formula & method & energy from the start [eV] \\
\hline
Si: silicon with 1 As, 2 N and 1 H added, in charge state +1, structure 448ba8 & PBEsol & -0.42 \\